Simulation summary

Zn2AuSbO6 in P42/mmc was studied in r2SCAN+rVV10, where its net magnetization equals 0.00 μB/atom.

RhSbSi in C2/m was studied in r2SCAN+rVV10, where its net magnetization equals 0.00 μB/atom.

Within r2SCAN+rVV10, AlCuO₆Sn₂ in C2/m is found to have a net magnetization of 0.00 μB/atom.

ZnNbF6 in P42/m was studied in r2SCAN (remark: the magnetic order is undecided), where its net magnetization equals 0.12 μB/atom.

MgO₄Ti₃ in C2/m was studied in r2SCAN+U, where its net magnetization equals 0.00 μB/atom.

Within r2SCAN, CrIn₂Ti₅ in I4/mcm is found to have a net magnetization of 0.19 μB/atom.

Within r2SCAN, CoFe₆Ni₁₆O₄₀Si₇ in Imm2 is found to have a net magnetization of 0.55 μB/atom.

Al₂B₂Mn₄Mo₂Zn₅ in Cmmm was studied in r2SCAN, where its net magnetization equals 0.00 μB/atom.

Within r2SCAN, Cr₂Ge₃O₉ in C2/c is found to have a net magnetization of 0.00 μB/atom.

Within r2SCAN, Bi₂CaGe₂ in R-3m is found to have a net magnetization of 0.00 μB/atom.

Bi₂GeTe₄ in R-3m was studied in r2SCAN+D4, where its net magnetization equals 0.00 μB/atom.

F₂INa₁₅O₁₈Sn₄ in P2 was studied in r2SCAN+rVV10, where its net magnetization equals 0.00 μB/atom.

H₄Hf₃O₄ in C2/m was studied in r2SCAN, where its net magnetization equals 0.00 μB/atom.

Within r2SCAN, OZn₂ in Cmc2₁ is found to have a net magnetization of 0.00 μB/atom.

Within r2SCAN+U, MoNi₆O₈ in Fm-3m is found to have a net magnetization of 0.13 μB/atom.

Mn₃NRu in Pm-3m was studied in r2SCAN, where its net magnetization equals 0.00 μB/atom.